Computed values

A (101̄4) slab of thallium neodymium telluride (TlNdTe₂) [R3̄m] (Te-terminated, with TlNd beneath) was studied in r²SCAN+rVV10, where its surface relaxation Δz of the outer Te atoms (relative to the slab center, outward positive) equals 0.01 Å.
a (110)-oriented beta-mercuric sulfide surface (terminated by half a plane of HgS, with HgS beneath) was studied in r²SCAN+rVV10, where its surface relaxation Δz of the outer Hg atoms (relative to the slab center, outward positive) equals -0.62 Å and its surface relaxation Δz of the outer S atoms (relative to the slab center, outward positive) equals 0.11 Å.